Simulation summary

orthorhombic gallium ruthenium oxide GaRuO₄ [Cmmm] by r²SCAN => shear modulus G 89 GPa, modulus of elasticity 232 GPa
CoMn2O5 [P21] by r²SCAN+U => maximum on-site magnetic moment 2.65 μB, ferromagnetic stabilization energy relative to the lowest competing magnetic order -37 meV per magnetic atom
PdTiO2 [I-4] by r²SCAN+U => formation energy -2.06 eV atom⁻¹
monoclinic lanthanum hafnium oxide La₂HfO₄ [Cm] by r²SCAN (remark: the magnetic order is undecided) => maximum on-site magnetic moment 0.16 μB, μ0M 0.02 T
tetragonal Hf₃Ti₂Co₂Pd₁₃ intermetallic [P4/mmm], double counting: fixed, bands: pbesol, kelvin: 600 by PBEsol+DMFT at 600 K with a fixed double counting, paramagnetic => DMFT gap in the paramagnetic phase 0.0 eV, m*/m_DFT from DMFT 2.10, coefficient of the T-linear electronic heat capacity per formula unit in DMFT 47.6 mJ/(mol K²), maximum persistent local moment μ_loc (one Cartesian component, paramagnetic DMFT) 0.72 μB, largest instantaneous local magnetic moment along one axis from DMFT 1.62 μB
monoclinic cobalt tin tungsten oxide CoSnWO₆ [P2] by r²SCAN+U+rVV10 => calculated electronic band gap 1.91 eV
orthorhombic cesium copper oxide Cs₃Cu₂O₅ [Cmcm] by r²SCAN+U => calculated electronic band gap 1.21 eV
NiSi2 [Cmcm] by r²SCAN => net magnetization 0.00 μB per atom
orthorhombic SiS2 [Ibam] by HSE06 => calculated electronic band gap 3.76 eV
orthorhombic YFeGeSi(0 6 1) surface [Cmcm] by r²SCAN => surface energy σ 1.00 J/m2
tetragonal molybdenum silver silicide MoAgSi₂ [P4/nmm], treated as non-magnetic by r²SCAN => formation energy -0.22 eV atom⁻¹
Nb5N4 [Cm] by r²SCAN => formation energy -1.09 eV atom⁻¹
orthorhombic strontium manganese oxide Sr₂MnO₃ [Pca2₁] by r²SCANh => formation energy -2.62 eV atom⁻¹
Ti3Mn3N [Fd-3m] by PBEsol => atomic volume 11.8 Å3/atom
Cr2P [Pnma], (210) surface by r²SCAN => surface energy σ 1.37 J/m2
hexagonal InBS₃ [P6₁] by r²SCAN+rVV10 => atomic volume 19.1 Å3/atom